DFT results

DFT-PBE predicts that ErPd2Si [Pnma] has a density of 9.68 g/cm³, an energy above competing phases of -50 meV/atom and a states at Fermi level of 0.35 per eV per atom. DFT-r2SCAN gives PdPtAu2 [R-3m] a bulk modulus of 191 GPa. DFT-r2SCAN gives W2OsB2 [P4/mbm] a density of 17.22 g/cm³, an energy above competing phases of 157 meV/atom, a cohesive energy of 7.43 eV/atom and a states at Fermi level of 0.41 per eV per atom. r²SCAN+rVV10 gives Fe2In3Sn3O7 [R3m] a volume of 16.4 Å³ per atom. r²SCAN+U gives KNiO2 [C2/c] a density of 3.03 g/cm³. DFT-PBEsol gives EuBi3O4Br4 [P4mm] an energy to lift an f electron into the empty bands, in the Hubbard-I limit of 8.6 eV. PBEsol+DMFT at 600 K with a fixed double counting, paramagnetic predicts that FeCoGaSi [F-43m] (double counting: fixed, kelvin: 600) has a paramagnet's gap by DMFT of 0.0 eV, a mass enhancement by DMFT of 1.6, an electronic heat capacity coefficient γ by DMFT, per formula unit of 8.1 mJ/(mol K²), a paramagnet's largest lasting local moment along one axis by DMFT of 0.3 μB and a largest instantaneous local moment along one axis by DMFT of 1.66 μB. optB86b-vdW predicts that InOBr [Pmmn] has a magnetic moment of 0.00 μB per atom. DFT-PBE gives CuSeS8 [C2] a density of 1.74 g/cm³, an energy above competing phases of 68 meV/atom and a cohesive energy of 3.03 eV/atom. DFT-HSE06 predicts that vanadium(II) chloride [Pmma] has a calculated band gap of 3.40 eV. DFT-PBE gives CuFeF5 [P-1] a largest atomic moment of 3.68 μB, a magnetisation of 0.00 T and a lead of parallel spins over the best other order of -5 meV per magnetic atom. r²SCAN+rVV10 predicts that BiThTe2 [P-3m1] has a volume of 39.1 Å³ per atom.